DFT results

| formula | case | method | remark | log10 θ_mol,eq (fractional, non-reactive) at 250 °C |
|---|---|---|---|---|
| methyl-functionalized amorphous SiO2 (model of SiOCH) with 2.8 Si-CH3/nm² and 1.4 OH/nm² | tricarbonyl(1,3-cyclohexadiene)ruthenium adsorbed on a full inhibitor layer of butylphosphonic acid (bound by BuPO3H2 + OH* → PC4H10O3* + H2O; 0.7 per nm²), 1.45 nm² cell, gas at 10 Pa | transition-state theory on optB88-vdW//r2SCAN+rVV10 | not checked against measurements; one patch of a glass that a learned potential made; the slab may have a lower form; with estimated vibrations | -6.4 |